Relaxed structures from a DFT study of the ligand transfer F* + HCOOH → HCOO* + HF, which hands HCOO to a top Zr atom (originally bonded to 5 F and 3 O) on fluorinated monoclinic ZrO2(-111), with 18.0 F per nm²

They can include metastable forms and reference structures, such as a clean host or a free molecule. Learned potentials proposed many of the starting structures, and made any amorphous part.

A slab (CF48H2O50Zr36), relaxed in r2SCAN+rVV10 with the first 48 atoms held:
137
Lattice="11.9703 0 0 -4.9808 11.1149 0 0 0 25" pbc="T T F"
F 9.416 1.998 6.005
F 3.769 5.708 6.004
F -1.879 9.416 6
F 6.556 1.361 6.582
F 0.907 5.067 6.582
F 7.224 8.771 6.582
F 2.499 2.951 6.812
F 8.819 6.657 6.812
F 3.168 10.36 6.813
F -0.054 2.424 6.918
F 6.268 6.127 6.92
F 0.618 9.832 6.919
F 1.662 0.015 7.116
F 7.983 3.722 7.116
F 2.332 7.427 7.116
F 10.669 0.321 7.457
F 5.018 4.027 7.457
F -0.633 7.733 7.457
Zr 9.733 2.516 7.792
Zr 4.082 6.221 7.793
Zr -1.568 9.925 7.79
O 4.276 0.652 7.855
O -1.375 4.358 7.854
O 4.945 8.062 7.856
Zr 6.382 0.217 8.083
Zr 0.73 3.923 8.081
Zr 7.05 7.628 8.082
Zr 3.832 2.529 8.253
Zr -1.818 6.235 8.253
Zr 4.502 9.94 8.254
F 8.421 0.907 8.529
F 2.77 4.612 8.528
F -2.88 8.319 8.529
Zr 0.496 0.382 8.725
Zr 6.815 4.087 8.724
Zr 1.165 7.793 8.724
F 1.828 2.098 8.913
F 8.149 5.802 8.914
F 2.499 9.507 8.915
O 5.924 2.207 8.965
O 0.273 5.912 8.964
O 6.593 9.617 8.966
O -0.662 2.122 9.224
O 5.658 5.827 9.225
O 0.008 9.533 9.225
O 8.57 3.279 9.473
O 2.92 6.984 9.473
O -2.73 10.69 9.473
O 3.852 2.958 10.201
O -1.797 6.674 10.192
O 4.52 10.375 10.216
O 6.671 0.248 10.548
O 1.008 3.945 10.512
O 7.319 7.658 10.516
O 0.221 0.29 10.845
O 6.55 3.989 10.839
O 0.893 7.7 10.839
Zr -0.088 5.722 11.122
Zr 5.547 2.029 11.151
Zr 6.214 9.441 11.162
O 4.248 0.466 11.312
Zr -0.278 2.367 11.331
O -1.407 4.17 11.288
Zr 6.033 6.069 11.315
O 4.92 7.868 11.326
Zr 0.395 9.785 11.344
Zr 8.615 3.545 11.528
O 4.065 5.441 11.53
Zr 2.95 7.235 11.533
Zr -2.692 10.948 11.544
O 9.721 1.738 11.568
O -1.567 9.149 11.573
Zr -2.874 7.59 11.735
Zr 8.452 0.158 11.792
Zr 2.792 3.878 11.762
O 1.789 1.904 12.027
O 8.084 5.619 12.025
O 2.457 9.305 12.043
O 7.328 1.962 12.411
O 1.663 5.655 12.369
O -3.97 9.371 12.366
O 4.509 2.964 12.699
O -1.182 6.62 12.67
O 5.133 10.312 12.75
O -0.229 2.692 13.379
O 6.029 6.267 13.397
O 0.456 10.112 13.405
O 3.302 7.418 13.635
O 2.633 0.07 13.678
O 8.947 3.806 13.651
O 2.396 3.702 13.91
O -3.248 7.388 13.875
F 0.817 7.534 13.943
F 0.162 0.127 13.951
O 3.074 11.075 13.975
Zr 1.495 1.831 14.12
Zr 7.814 5.535 14.13
Zr 2.173 9.211 14.135
F 6.493 3.772 14.233
F -0.112 5.005 14.356
F 6.294 8.641 14.367
F 5.526 1.388 14.465
Zr -1.177 7.061 14.618
Zr 7.7 1.969 14.656
Zr 4.426 3.377 14.724
O 9.764 1.567 14.791
Zr 1.934 5.716 14.77
Zr -3.628 9.387 14.767
Zr 5.229 10.768 14.77
O -1.512 8.962 14.902
O 4.014 5.295 15.028
Zr 4.904 7.083 15.04
Zr -1.403 3.414 15.102
Zr -0.715 10.831 15.134
F 4.024 9.138 15.283
F 3.217 1.842 15.44
F -2.373 5.561 15.429
F 0.302 2.136 15.741
F 6.678 5.994 15.757
F 1.062 9.636 15.771
F 8.498 3.369 15.985
F 2.681 7.231 15.953
F 6.78 10.254 16.029
F -2.756 10.77 16.035
F 0.169 6.668 16.058
F 7.235 1.097 16.278
F 1.769 4.549 16.268
F -3.649 8.171 16.255
F 5.344 3.195 16.399
F 4.603 0.195 16.928
F -1.039 3.903 16.889
F 5.186 7.652 16.898
O 4.539 11.039 16.877
H 4.462 8.783 17.747
C 3.995 10.641 17.908
O 3.969 9.425 18.332
H 8.457 0.226 18.565

A slab (CF48H2O50Zr36), relaxed in r2SCAN+rVV10 with the first 48 atoms held:
137
Lattice="11.9703 0 0 -4.9808 11.1149 0 0 0 25" pbc="T T F"
F 9.416 1.998 6.005
F 3.769 5.708 6.004
F -1.879 9.416 6
F 6.556 1.361 6.582
F 0.907 5.067 6.582
F 7.224 8.771 6.582
F 2.499 2.951 6.812
F 8.819 6.657 6.812
F 3.168 10.36 6.813
F -0.054 2.424 6.918
F 6.268 6.127 6.92
F 0.618 9.832 6.919
F 1.662 0.015 7.116
F 7.983 3.722 7.116
F 2.332 7.427 7.116
F 10.669 0.321 7.457
F 5.018 4.027 7.457
F -0.633 7.733 7.457
Zr 9.733 2.516 7.792
Zr 4.082 6.221 7.793
Zr -1.568 9.925 7.79
O 4.276 0.652 7.855
O -1.375 4.358 7.854
O 4.945 8.062 7.856
Zr 6.382 0.217 8.083
Zr 0.73 3.923 8.081
Zr 7.05 7.628 8.082
Zr 3.832 2.529 8.253
Zr -1.818 6.235 8.253
Zr 4.502 9.94 8.254
F 8.421 0.907 8.529
F 2.77 4.612 8.528
F -2.88 8.319 8.529
Zr 0.496 0.382 8.725
Zr 6.815 4.087 8.724
Zr 1.165 7.793 8.724
F 1.828 2.098 8.913
F 8.149 5.802 8.914
F 2.499 9.507 8.915
O 5.924 2.207 8.965
O 0.273 5.912 8.964
O 6.593 9.617 8.966
O -0.662 2.122 9.224
O 5.658 5.827 9.225
O 0.008 9.533 9.225
O 8.57 3.279 9.473
O 2.92 6.984 9.473
O -2.73 10.69 9.473
O 3.851 2.956 10.202
O -1.796 6.676 10.191
O 4.52 10.374 10.217
O 1.007 3.944 10.512
O 7.319 7.656 10.517
O 6.671 0.25 10.551
O 0.221 0.291 10.845
O 6.551 3.989 10.84
O 0.894 7.702 10.841
Zr -0.088 5.722 11.122
Zr 5.542 2.032 11.154
Zr 6.217 9.439 11.161
O 4.247 0.466 11.313
Zr -0.278 2.367 11.332
O -1.408 4.169 11.29
Zr 6.033 6.068 11.318
O 4.923 7.868 11.33
Zr 0.397 9.786 11.347
Zr 8.617 3.545 11.522
O 4.064 5.441 11.525
Zr 2.951 7.235 11.537
Zr -2.692 10.948 11.544
O 9.719 1.737 11.57
O -1.565 9.149 11.574
Zr -2.872 7.59 11.734
Zr 8.452 0.154 11.791
Zr 2.794 3.879 11.764
O 1.788 1.904 12.026
O 8.094 5.615 12.023
O 2.459 9.308 12.047
O 7.326 1.964 12.416
O 1.659 5.653 12.368
O -3.968 9.371 12.363
O 4.512 2.971 12.701
O -1.186 6.617 12.668
O 5.135 10.315 12.749
O -0.233 2.691 13.382
O 6.034 6.252 13.396
O 0.46 10.115 13.408
O 3.29 7.408 13.63
O 2.634 0.071 13.677
O 8.931 3.778 13.655
O 2.396 3.702 13.91
O -3.249 7.389 13.877
F 0.803 7.542 13.939
F 0.166 0.128 13.951
O 3.074 11.081 13.985
Zr 1.495 1.834 14.118
Zr 7.811 5.534 14.124
Zr 2.177 9.197 14.139
F 6.491 3.769 14.271
F -0.114 5.008 14.356
F 6.307 8.637 14.365
F 5.531 1.399 14.468
Zr 7.721 1.979 14.624
Zr -1.185 7.063 14.618
Zr 4.419 3.388 14.738
O 9.775 1.565 14.817
Zr 1.934 5.729 14.76
Zr -3.624 9.388 14.773
Zr 5.233 10.763 14.766
O -1.505 8.968 14.897
O 4.002 5.305 15.037
Zr -1.396 3.418 15.114
Zr 4.913 7.089 15.074
Zr -0.712 10.838 15.124
F 4.038 9.129 15.25
F 3.217 1.838 15.436
F -2.372 5.548 15.419
F 0.31 2.146 15.744
F 6.699 5.996 15.758
F 1.082 9.668 15.777
F 2.631 7.276 15.926
F 8.511 3.36 15.99
F 6.783 10.256 16.03
F -2.747 10.771 16.039
F 0.145 6.676 16.064
F 7.18 1.172 16.301
F 1.76 4.568 16.263
F -3.631 8.173 16.261
F 5.282 3.214 16.437
O 4.451 10.978 16.832
F 4.623 0.205 16.924
F -1.035 3.901 16.903
F 5.154 7.615 16.893
H 7.327 0.222 17.682
C 4.016 10.529 17.892
O 2.825 10.761 18.333
H 4.619 9.896 18.548

A slab (CF48H2O50Zr36), relaxed in r2SCAN+rVV10 with the first 48 atoms held:
137
Lattice="11.9703 0 0 -4.9808 11.1149 0 0 0 25" pbc="T T F"
F 9.416 1.998 6.005
F 3.769 5.708 6.004
F -1.879 9.416 6
F 6.556 1.361 6.582
F 0.907 5.067 6.582
F 7.224 8.771 6.582
F 2.499 2.951 6.812
F 8.819 6.657 6.812
F 3.168 10.36 6.813
F -0.054 2.424 6.918
F 6.268 6.127 6.92
F 0.618 9.832 6.919
F 1.662 0.015 7.116
F 7.983 3.722 7.116
F 2.332 7.427 7.116
F 10.669 0.321 7.457
F 5.018 4.027 7.457
F -0.633 7.733 7.457
Zr 9.733 2.516 7.792
Zr 4.082 6.221 7.793
Zr -1.568 9.925 7.79
O 4.276 0.652 7.855
O -1.375 4.358 7.854
O 4.945 8.062 7.856
Zr 6.382 0.217 8.083
Zr 0.73 3.923 8.081
Zr 7.05 7.628 8.082
Zr 3.832 2.529 8.253
Zr -1.818 6.235 8.253
Zr 4.502 9.94 8.254
F 8.421 0.907 8.529
F 2.77 4.612 8.528
F -2.88 8.319 8.529
Zr 0.496 0.382 8.725
Zr 6.815 4.087 8.724
Zr 1.165 7.793 8.724
F 1.828 2.098 8.913
F 8.149 5.802 8.914
F 2.499 9.507 8.915
O 5.924 2.207 8.965
O 0.273 5.912 8.964
O 6.593 9.617 8.966
O -0.662 2.122 9.224
O 5.658 5.827 9.225
O 0.008 9.533 9.225
O 8.57 3.279 9.473
O 2.92 6.984 9.473
O -2.73 10.69 9.473
O 3.852 2.959 10.197
O -1.797 6.678 10.193
O 4.521 10.37 10.219
O 6.67 0.245 10.547
O 1.008 3.949 10.508
O 7.321 7.662 10.524
O 0.222 0.287 10.845
O 6.546 3.986 10.839
O 0.895 7.703 10.84
Zr 5.546 2.023 11.141
Zr -0.09 5.726 11.121
Zr 6.215 9.442 11.169
O 4.248 0.461 11.308
Zr -0.283 2.366 11.322
O -1.406 4.17 11.272
Zr 6.036 6.069 11.329
O 4.923 7.87 11.332
Zr 0.398 9.78 11.351
Zr 8.614 3.548 11.517
O 4.066 5.443 11.543
Zr 2.953 7.244 11.541
Zr -2.69 10.944 11.544
O 9.72 1.739 11.56
O -1.569 9.145 11.577
Zr 2.785 3.884 11.75
Zr -2.876 7.582 11.743
Zr 8.453 0.153 11.796
O 1.782 1.908 12.021
O 8.087 5.615 12.022
O 2.458 9.305 12.053
O 7.329 1.955 12.402
O 1.661 5.664 12.37
O -3.969 9.369 12.386
O 4.484 2.947 12.686
O -1.181 6.613 12.674
O 5.145 10.332 12.76
O -0.237 2.693 13.373
O 6.045 6.268 13.406
O 0.456 10.099 13.411
O 8.98 3.819 13.622
O 3.306 7.438 13.645
O 2.642 0.086 13.668
O 2.393 3.713 13.9
O -3.248 7.367 13.891
F 0.161 0.144 13.976
F 0.81 7.53 13.957
O 3.07 11.07 13.971
Zr 1.509 1.837 14.112
F 6.476 3.776 14.095
Zr 7.81 5.52 14.147
Zr 2.181 9.206 14.164
F 5.522 1.374 14.434
F -0.103 5.002 14.374
F 6.278 8.638 14.358
Zr 7.645 1.975 14.632
Zr -1.184 7.067 14.622
O 9.718 1.604 14.748
Zr 4.434 3.396 14.688
Zr 1.945 5.728 14.755
Zr -3.647 9.379 14.773
Zr 5.217 10.793 14.781
O -1.533 8.967 14.901
Zr -1.42 3.415 15.036
O 4.005 5.3 15.039
Zr 4.912 7.102 15.09
Zr -0.723 10.828 15.123
F 4.028 9.186 15.347
F 3.231 1.868 15.432
F -2.327 5.519 15.45
F 0.319 2.19 15.722
F 6.684 5.953 15.767
F 1.031 9.626 15.777
F 8.333 3.45 15.898
F 2.634 7.265 15.933
F 6.764 10.219 16.025
F -2.779 10.791 16.017
F 0.117 6.677 16.087
F 7.273 1.043 16.258
F 5.467 3.166 16.298
F 1.725 4.576 16.265
F -3.655 8.157 16.256
O 9.701 0.143 16.902
F 4.595 0.22 16.911
F 5.158 7.56 16.913
F -1.336 3.48 16.979
C 9.151 0.522 17.933
H 9.909 2.274 17.95
O 9.337 1.672 18.491
H 3.479 10.998 18.485

A slab (CF47HO50Zr36), relaxed in r2SCAN+rVV10 with the first 48 atoms held:
135
Lattice="11.9703 0 0 -4.9808 11.1149 0 0 0 25" pbc="T T F"
F 9.416 1.998 6.005
F 3.769 5.708 6.004
F -1.879 9.416 6
F 6.556 1.361 6.582
F 0.907 5.067 6.582
F 7.224 8.771 6.582
F 2.499 2.951 6.812
F 8.819 6.657 6.812
F 3.168 10.36 6.813
F -0.054 2.424 6.918
F 6.268 6.127 6.92
F 0.618 9.832 6.919
F 1.662 0.015 7.116
F 7.983 3.722 7.116
F 2.332 7.427 7.116
F 10.669 0.321 7.457
F 5.018 4.027 7.457
F -0.633 7.733 7.457
Zr 9.733 2.516 7.792
Zr 4.082 6.221 7.793
Zr -1.568 9.925 7.79
O 4.276 0.652 7.855
O -1.375 4.358 7.854
O 4.945 8.062 7.856
Zr 6.382 0.217 8.083
Zr 0.73 3.923 8.081
Zr 7.05 7.628 8.082
Zr 3.832 2.529 8.253
Zr -1.818 6.235 8.253
Zr 4.502 9.94 8.254
F 8.421 0.907 8.529
F 2.77 4.612 8.528
F -2.88 8.319 8.529
Zr 0.496 0.382 8.725
Zr 6.815 4.087 8.724
Zr 1.165 7.793 8.724
F 1.828 2.098 8.913
F 8.149 5.802 8.914
F 2.499 9.507 8.915
O 5.924 2.207 8.965
O 0.273 5.912 8.964
O 6.593 9.617 8.966
O -0.662 2.122 9.224
O 5.658 5.827 9.225
O 0.008 9.533 9.225
O 8.57 3.279 9.473
O 2.92 6.984 9.473
O -2.73 10.69 9.473
O 3.855 2.954 10.194
O -1.802 6.683 10.195
O 4.517 10.364 10.227
O 1.011 3.946 10.494
O 7.319 7.675 10.533
O 6.67 0.241 10.552
O 0.225 0.283 10.847
O 6.54 3.978 10.838
O 0.894 7.704 10.836
Zr 5.561 2.01 11.126
Zr -0.096 5.729 11.117
O -1.398 4.168 11.233
Zr 6.207 9.449 11.184
O 4.252 0.457 11.317
Zr -0.293 2.364 11.304
Zr 6.038 6.071 11.339
O 4.922 7.872 11.351
Zr 0.397 9.769 11.35
O 9.717 1.746 11.531
Zr 8.612 3.553 11.517
Zr 2.953 7.244 11.542
Zr -2.687 10.935 11.544
O 4.067 5.438 11.553
O -1.582 9.141 11.565
Zr 2.768 3.889 11.725
Zr 8.459 0.161 11.82
Zr -2.886 7.573 11.756
O 1.771 1.914 12.024
O 8.069 5.624 12.008
O 2.457 9.297 12.063
O 7.339 1.95 12.41
O 1.66 5.665 12.354
O -3.974 9.37 12.42
O 4.454 2.926 12.666
O -1.174 6.615 12.679
O 5.153 10.375 12.776
O -0.258 2.667 13.371
O 6.051 6.262 13.418
O 0.414 10.007 13.413
O 9.108 3.944 13.55
O 2.649 0.101 13.66
O 3.314 7.43 13.666
O 2.397 3.721 13.889
F 6.477 3.779 13.911
O -3.25 7.33 13.912
F 0.823 7.484 13.983
O 3.012 11.044 13.973
F 0.148 0.166 14.077
Zr 1.52 1.838 14.104
Zr 7.816 5.489 14.168
Zr 2.171 9.186 14.177
F 5.488 1.267 14.32
F 6.237 8.612 14.316
F -0.073 4.983 14.395
O 9.598 1.643 14.584
Zr 4.461 3.384 14.607
Zr -1.178 7.04 14.634
Zr 7.503 1.94 14.704
Zr 1.965 5.708 14.771
Zr -3.707 9.334 14.802
Zr 5.164 10.847 14.819
O -1.586 8.931 14.947
Zr -1.445 3.38 14.965
O 4.038 5.256 15.055
Zr 4.919 7.092 15.1
Zr -0.762 10.777 15.102
F 3.256 1.901 15.423
F 4.012 9.237 15.42
F -2.269 5.489 15.522
F 0.377 2.348 15.72
F 8.216 3.589 15.735
F 6.658 5.888 15.779
F 0.998 9.594 15.779
F 5.764 2.94 16.046
F 2.682 7.229 15.957
F 6.691 10.104 16.039
F -2.837 10.8 15.996
F 0.121 6.672 16.11
F 7.422 0.914 16.299
F 1.763 4.598 16.308
F 8.249 8.1 16.27
F 4.592 0.254 16.861
O 10.039 0.556 16.879
F 5.194 7.551 16.914
O 10.263 2.786 16.978
C 10.051 1.642 17.491
H 9.862 1.628 18.57

A slab (CF48H2O50Zr36), relaxed in r2SCAN+rVV10 with the first 48 atoms held:
137
Lattice="11.9703 0 0 -4.9808 11.1149 0 0 0 25" pbc="T T F"
F 9.416 1.998 6.005
F 3.769 5.708 6.004
F -1.879 9.416 6
F 6.556 1.361 6.582
F 0.907 5.067 6.582
F 7.224 8.771 6.582
F 2.499 2.951 6.812
F 8.819 6.657 6.812
F 3.168 10.36 6.813
F -0.054 2.424 6.918
F 6.268 6.127 6.92
F 0.618 9.832 6.919
F 1.662 0.015 7.116
F 7.983 3.722 7.116
F 2.332 7.427 7.116
F 10.669 0.321 7.457
F 5.018 4.027 7.457
F -0.633 7.733 7.457
Zr 9.733 2.516 7.792
Zr 4.082 6.221 7.793
Zr -1.568 9.925 7.79
O 4.276 0.652 7.855
O -1.375 4.358 7.854
O 4.945 8.062 7.856
Zr 6.382 0.217 8.083
Zr 0.73 3.923 8.081
Zr 7.05 7.628 8.082
Zr 3.832 2.529 8.253
Zr -1.818 6.235 8.253
Zr 4.502 9.94 8.254
F 8.421 0.907 8.529
F 2.77 4.612 8.528
F -2.88 8.319 8.529
Zr 0.496 0.382 8.725
Zr 6.815 4.087 8.724
Zr 1.165 7.793 8.724
F 1.828 2.098 8.913
F 8.149 5.802 8.914
F 2.499 9.507 8.915
O 5.924 2.207 8.965
O 0.273 5.912 8.964
O 6.593 9.617 8.966
O -0.662 2.122 9.224
O 5.658 5.827 9.225
O 0.008 9.533 9.225
O 8.57 3.279 9.473
O 2.92 6.984 9.473
O -2.73 10.69 9.473
O 3.851 2.956 10.202
O -1.796 6.675 10.191
O 4.52 10.375 10.216
O 1.007 3.944 10.513
O 7.319 7.656 10.518
O 6.671 0.251 10.55
O 0.221 0.29 10.845
O 6.551 3.989 10.84
O 0.894 7.702 10.841
Zr -0.087 5.722 11.122
Zr 5.542 2.032 11.153
Zr 6.217 9.439 11.162
O 4.247 0.466 11.313
Zr -0.278 2.367 11.333
O -1.408 4.17 11.291
Zr 6.033 6.068 11.319
O 4.922 7.868 11.329
Zr 0.396 9.786 11.346
Zr 8.617 3.546 11.522
O 4.065 5.441 11.526
Zr 2.951 7.234 11.537
Zr -2.692 10.948 11.544
O 9.72 1.737 11.57
O -1.565 9.149 11.574
Zr -2.872 7.59 11.735
Zr 8.452 0.155 11.789
Zr 2.794 3.879 11.765
O 1.789 1.903 12.026
O 8.095 5.615 12.023
O 2.459 9.309 12.045
O 7.326 1.964 12.415
O 1.66 5.653 12.369
O -3.968 9.371 12.364
O 4.511 2.97 12.701
O -1.184 6.618 12.669
O 5.134 10.314 12.749
O -0.233 2.691 13.381
O 6.036 6.255 13.397
O 0.459 10.115 13.407
O 3.29 7.412 13.631
O 2.634 0.07 13.677
O 8.93 3.779 13.656
F 0.165 0.128 13.949
O 2.395 3.7 13.91
O -3.248 7.389 13.877
F 0.806 7.542 13.942
O 3.074 11.083 13.982
Zr 1.494 1.832 14.118
Zr 7.81 5.535 14.126
Zr 2.178 9.2 14.135
F 6.49 3.769 14.269
F -0.113 5.007 14.357
F 6.303 8.639 14.368
F 5.531 1.397 14.469
Zr 7.721 1.98 14.623
Zr -1.182 7.062 14.619
Zr 4.419 3.385 14.737
O 9.774 1.564 14.815
Zr 1.936 5.726 14.761
Zr -3.624 9.388 14.772
Zr 5.232 10.762 14.766
O -1.504 8.967 14.898
O 4.005 5.303 15.028
Zr -1.396 3.417 15.113
Zr 4.91 7.09 15.078
Zr -0.712 10.837 15.125
F 4.033 9.133 15.256
F 3.216 1.836 15.437
F -2.371 5.548 15.419
F 0.31 2.145 15.744
F 6.697 5.994 15.76
F 1.083 9.664 15.775
F 2.647 7.26 15.935
F 8.511 3.358 15.991
F 6.786 10.259 16.028
F -2.745 10.769 16.04
F 0.151 6.674 16.064
F 7.183 1.168 16.299
F 1.766 4.563 16.264
F -3.633 8.174 16.26
F 5.284 3.214 16.436
O 4.459 10.984 16.835
F 4.625 0.203 16.924
F -1.035 3.9 16.902
F 5.16 7.62 16.895
H 7.336 0.23 17.686
C 4.031 10.553 17.905
O 2.839 10.783 18.344
H 4.641 9.939 18.571
